Within r2SCAN, Ga₃VMn₂ (P4/mmm, no. 123) is found to have a density of 7.408 g/cm³, a mean distance to the nearest neighbour of 2.686 Å, a lattice constant a of 2.695 Å, a lattice constant c of 11.42 Å and a mean distance from the V site to its 12 nearest neighbours of 2.705 Å.
Within r2SCAN, Cd₁₂W (Im-3, no. 204) is found to have a density of 9.073 g/cm³, a mean distance to the nearest neighbour of 2.967 Å, a lattice constant a of 8.248 Å and a mean distance from the W site to its 12 nearest neighbours of 2.967 Å.
Within r2SCAN+D3(BJ), Mo₃SnS₆Te₂ (P3m1, no. 156) is found to have a density of 5.726 g/cm³, a mean distance to the nearest neighbour of 2.506 Å, a lattice constant a of 3.364 Å, a lattice constant c of 25.28 Å and a mean distance from the Sn site to its 6 nearest neighbours of 2.536 Å.
Within r2SCAN, SnZn₂SiSb₄ (I-4, no. 82) is found to have a density of 5.376 g/cm³, a mean distance to the nearest neighbour of 2.645 Å, a lattice constant a of 6.190 Å, a lattice constant c of 12.33 Å and a mean distance from the Sb site to its 4 nearest neighbours of 2.679 Å.